Within HSE06 with spin–orbit coupling, the interface of InGaN (In fraction 0.0625) with AlGaN (Al fraction 0.375), coherently strained to (0001)-oriented GaN (remark: this method failed a lab check: barrier for holes) is found to have a hole barrier from the first layer into the second of 0.315 eV.